DFT results

Within PET-OMat-S (machine-learned potential), perovskite LaLuO3 (-2% strain applied along the [100] axis) is found to have a volume of 14.6 Å³ per atom.

BeZn3Te4 (I-42m) was studied in DFT (r2SCAN), where its volume equals 27.0 Å³ per atom.

MoS3TeV (P3m1, No. 156) was studied in r2SCAN+D3(BJ), where its volume equals 19.4 Å³ per atom.

Al3Y4Zn (P4/mmm, No. 123) was studied in PET-OMat-S (machine-learned potential), where its volume equals 23.3 Å³ per atom.

C2InSiV4 (P-6m2, No. 187) was studied in hybrid DFT (HSE06), where its volume equals 12.0 Å³ per atom.

La2NaO6Ta (P2_1/c, No. 14) (+3% strain applied along the [100] axis) was studied in PET-MAD-S 1.6 (machine-learned potential), where its volume equals 13.9 Å³ per atom.

Within MACE-MPA-0+D3(BJ) (machine-learned potential), Ca2Pb3O8 (C2/m) is found to have a volume of 15.5 Å³ per atom.

Within HSEsol, GePbSi2Sn4 (Cm, No. 8) is found to have a volume of 29.0 Å³ per atom.

AgCuNi2O4 (P-6m2, No. 187) was studied in hybrid DFT (HSE06), where its volume equals 11.0 Å³ per atom.

SSeSi (C2/m, No. 12) (biaxial ε∥ = -1.5%, (001) plane) was studied in rVV10, where its volume equals 25.7 Å³ per atom.

Within SevenNet-l3i5+D3(BJ) (machine-learned potential), GaAlN2 (P3m1) (-2.4% biaxial strain in the (10-10) plane) is found to have a volume of 10.6 Å³ per atom.

B2CoIr2Sc (Cccm, No. 66) (biaxial ε∥ = +1%, (010) plane) was studied in GAM, where its volume equals 12.1 Å³ per atom.